DFT results

r²SCAN gives the 193Ir Mössbauer spectrum of Ni5Rh6Ir [Cmmm] a quadrupole splitting (QS) at the Ir site of -0.63 mm/s, an electric field gradient Vzz at Ir of -4.00 ×10²¹ V/m² and an Ir quadrupolar asymmetry parameter ηQ of 0.32.

r²SCAN predicts that the 193Ir Mössbauer effect in Mg4IrPd2 [No. 166] has a quadrupole splitting (QS) at the Ir site of -0.29 mm/s, an electric field gradient Vzz at Ir of -1.87 ×10²¹ V/m² and an Ir quadrupolar asymmetry parameter ηQ of 0.00.

r²SCAN predicts that the 193Ir Mössbauer effect in CoIrAl2 [No. 225] has a quadrupole splitting (QS) at the Ir site of 0.10 mm/s, an electric field gradient Vzz at Ir of 0.63 ×10²¹ V/m² and an Ir quadrupolar asymmetry parameter ηQ of 0.00.

r²SCAN predicts that the 197Au Mössbauer spectrum of AuGa5 [C2/m] has a quadrupole splitting (QS) at the Au site of 0.64 mm/s, an electric field gradient Vzz at Au of 5.96 ×10²¹ V/m² and an Au quadrupolar asymmetry parameter ηQ of 0.35.

r²SCAN gives the 197Au Mössbauer effect in ZrAuZn2 [No. 63] a quadrupole splitting (QS) at the Au site of 1.25 mm/s, an electric field gradient Vzz at Au of 11.2 ×10²¹ V/m² and an Au quadrupolar asymmetry parameter ηQ of 0.59.

r²SCAN gives the 193Ir Mössbauer effect in IrPd2Sb6 [No. 162] a quadrupole splitting (QS) at the Ir site of -1.28 mm/s, an electric field gradient Vzz at Ir of -8.29 ×10²¹ V/m² and an Ir quadrupolar asymmetry parameter ηQ of 0.00.

r2SCAN+rVV10 gives the 197Au Mössbauer effect in AuSnPSe3 [No. 2] a quadrupole splitting (QS) at the Au site of -3.52 mm/s, an electric field gradient Vzz at Au of -33.0 ×10²¹ V/m² and an Au quadrupolar asymmetry parameter ηQ of 0.21.

r²SCAN predicts that the 197Au Mössbauer effect in AgAuO2 [No. 98] has a quadrupole splitting (QS) at the Au site of 2.07 mm/s, an electric field gradient Vzz at Au of 19.0 ×10²¹ V/m² and an Au quadrupolar asymmetry parameter ηQ of 0.41.

r²SCAN predicts that the 193Ir Mössbauer effect in Ca3Ir2Zn3 [No. 62] has a quadrupole splitting (QS) at the Ir site of 1.82 mm/s, an electric field gradient Vzz at Ir of 10.2 ×10²¹ V/m² and an Ir quadrupolar asymmetry parameter ηQ of 0.98.

r²SCAN gives the 197Au Mössbauer spectrum of Hf2AuC [R-3m] a quadrupole splitting (QS) at the Au site of -4.86 mm/s, an electric field gradient Vzz at Au of -45.8 ×10²¹ V/m² and an Au quadrupolar asymmetry parameter ηQ of 0.00.

r²SCAN predicts that the 193Ir Mössbauer effect in YIrSbO [No. 129] has a quadrupole splitting (QS) at the Ir site of 1.89 mm/s, an electric field gradient Vzz at Ir of 12.2 ×10²¹ V/m² and an Ir quadrupolar asymmetry parameter ηQ of 0.00.

r²SCAN predicts that the 197Au Mössbauer spectrum of Sc3Au2Zn4 [C2/m] has a quadrupole splitting (QS) at the Au site of 3.73 mm/s, an electric field gradient Vzz at Au of 35.1 ×10²¹ V/m² and an Au quadrupolar asymmetry parameter ηQ of 0.09.

r²SCAN predicts that the 197Au Mössbauer effect in AuSn5 [No. 65] has a quadrupole splitting (QS) at the Au site of 0.50 mm/s, an electric field gradient Vzz at Au of 4.67 ×10²¹ V/m² and an Au quadrupolar asymmetry parameter ηQ of 0.23.

r²SCAN predicts that the 197Au Mössbauer effect in Pd12Cu5Au [No. 12] has a quadrupole splitting (QS) at the Au site of -0.50 mm/s, an electric field gradient Vzz at Au of -4.63 ×10²¹ V/m² and an Au quadrupolar asymmetry parameter ηQ of 0.32.

r2SCAN+rVV10 predicts that the 197Au Mössbauer effect in AuTeBr7 [No. 2] has a quadrupole splitting (QS) at the Au site of 0.49 mm/s, an electric field gradient Vzz at Au of 4.31 ×10²¹ V/m² and an Au quadrupolar asymmetry parameter ηQ of 0.67.

r²SCAN predicts that the 193Ir Mössbauer effect in CaIrF6·2H2O [No. 14] has a quadrupole splitting (QS) at the Ir site of -6.65 mm/s, an electric field gradient Vzz at Ir of -43.1 ×10²¹ V/m² and an Ir quadrupolar asymmetry parameter ηQ of 0.01.

r²SCAN predicts that the 193Ir Mössbauer effect in NbWIrPt [No. 47] has a quadrupole splitting (QS) at the Ir site of -1.74 mm/s, an electric field gradient Vzz at Ir of -11.3 ×10²¹ V/m² and an Ir quadrupolar asymmetry parameter ηQ of 0.01.

r²SCAN predicts that the 193Ir Mössbauer effect in CoRhIrPt [No. 99] has a quadrupole splitting (QS) at the Ir site of 0.49 mm/s, an electric field gradient Vzz at Ir of 3.16 ×10²¹ V/m² and an Ir quadrupolar asymmetry parameter ηQ of 0.00.

r²SCAN predicts that the 193Ir Mössbauer effect in YIr2Al10 [No. 63] has a quadrupole splitting (QS) at the Ir site of 0.57 mm/s, an electric field gradient Vzz at Ir of 3.28 ×10²¹ V/m² and an Ir quadrupolar asymmetry parameter ηQ of 0.87.

r²SCAN predicts that the 193Ir Mössbauer effect in IrCu2Al4 [No. 65] has a quadrupole splitting (QS) at the Ir site of 1.24 mm/s, an electric field gradient Vzz at Ir of 7.88 ×10²¹ V/m² and an Ir quadrupolar asymmetry parameter ηQ of 0.37.

r²SCAN predicts that the 197Au Mössbauer spectrum of Sr2Pt3Au4 [Fmmm] has a quadrupole splitting (QS) at the Au site of -2.31 mm/s, an electric field gradient Vzz at Au of -21.7 ×10²¹ V/m² and an Au quadrupolar asymmetry parameter ηQ of 0.13.

r²SCAN gives the 193Ir Mössbauer effect in Ba3Ir4Zn4 [No. 217] a quadrupole splitting (QS) at the Ir site of -4.15 mm/s, an electric field gradient Vzz at Ir of -26.9 ×10²¹ V/m² and an Ir quadrupolar asymmetry parameter ηQ of 0.00.

r²SCAN gives the 197Au Mössbauer effect in Sc4AuSiN [No. 63] a quadrupole splitting (QS) at the Au site of 5.39 mm/s, an electric field gradient Vzz at Au of 50.4 ×10²¹ V/m² and an Au quadrupolar asymmetry parameter ηQ of 0.22.

r²SCAN predicts that the 193Ir Mössbauer spectrum of CaIrO3 [R-3c] has a quadrupole splitting (QS) at the Ir site of 1.32 mm/s, an electric field gradient Vzz at Ir of 8.58 ×10²¹ V/m² and an Ir quadrupolar asymmetry parameter ηQ of 0.00.

r²SCAN gives the 193Ir Mössbauer effect in LaNi2Ir [No. 160] a quadrupole splitting (QS) at the Ir site of 4.73 mm/s, an electric field gradient Vzz at Ir of 30.7 ×10²¹ V/m² and an Ir quadrupolar asymmetry parameter ηQ of 0.00.

r²SCAN predicts that the 197Au Mössbauer effect in ZrRhAuZn [No. 119] has a quadrupole splitting (QS) at the Au site of -0.33 mm/s, an electric field gradient Vzz at Au of -3.09 ×10²¹ V/m² and an Au quadrupolar asymmetry parameter ηQ of 0.00.

r2SCAN+rVV10 gives the 197Au Mössbauer effect in SmAuSb2 [No. 129] a quadrupole splitting (QS) at the Au site of -0.13 mm/s, an electric field gradient Vzz at Au of -1.27 ×10²¹ V/m² and an Au quadrupolar asymmetry parameter ηQ of 0.00.

r²SCAN gives the 197Au Mössbauer effect in Ti4AuAlC2 [No. 187] a quadrupole splitting (QS) at the Au site of -3.04 mm/s, an electric field gradient Vzz at Au of -28.6 ×10²¹ V/m² and an Au quadrupolar asymmetry parameter ηQ of 0.00.

r²SCAN gives the 197Au Mössbauer effect in BaAuGe [No. 198] a quadrupole splitting (QS) at the Au site of 4.07 mm/s, an electric field gradient Vzz at Au of 38.3 ×10²¹ V/m² and an Au quadrupolar asymmetry parameter ηQ of 0.00.

r²SCAN predicts that the 193Ir Mössbauer spectrum of EuIrAl4Si2 [P4/mmm] has a quadrupole splitting (QS) at the Ir site of -0.05 mm/s, an electric field gradient Vzz at Ir of -0.33 ×10²¹ V/m² and an Ir quadrupolar asymmetry parameter ηQ of 0.00.

r²SCAN predicts that the 197Au Mössbauer effect in CaMg3Au [No. 11] has a quadrupole splitting (QS) at the Au site of -2.08 mm/s, an electric field gradient Vzz at Au of -18.9 ×10²¹ V/m² and an Au quadrupolar asymmetry parameter ηQ of 0.45.

r²SCAN gives the 197Au Mössbauer spectrum of BaScAu [P4/nmm] a quadrupole splitting (QS) at the Au site of -0.39 mm/s, an electric field gradient Vzz at Au of -3.72 ×10²¹ V/m² and an Au quadrupolar asymmetry parameter ηQ of 0.00.